We ran RPBE on CaRh6Si3As(10-11) [P-6m2] (remark: on the CaRh side of (10−11), nearest to Rh) and found that its barrier to splitting gaseous H2 in RPBE is 0.02 eV and its transition-state energy for splitting H2 in RPBE is 0.02 eV.